Calculated properties

Task: estimate the HSE06 result for a complex of La substituting for Zr and La substituting for Zr (La$_{Zr}$–La$_{Zr}$) in baddeleyite (zirconia) (charge -1, spin 1/2, about C1 symmetry, nucleus: O with 3 Zr at 2.06 to 2.15 Å, 2.56 Å from the atom with the most spin) (remark: this charge is never the stable one; the sign means little, as η is near 1).
Answer: e²qQ/h for ¹⁷O 1.04 MHz and asymmetry of the EFG tensor 0.96

Task: estimate the PBEsol on HSE06 geometries result for C on O's site next to La on Zr's site in HfZrO4 in Pc (polar orthorhombic phase, Hf and Zr in alternate (001) planes, charge 0, spin 1/2, on the O site with 1 Hf and 2 Zr at a mean 2.11 Å, about C1 symmetry, nucleus: O with 2 Hf at 2.15 to 2.18 Å and 2 Zr at 2.15 to 2.36 Å, 2.55 Å from the atom with the most spin) (remark: the sign means little, as η is near 1).
Answer: e²qQ/h for ¹⁷O -1.21 MHz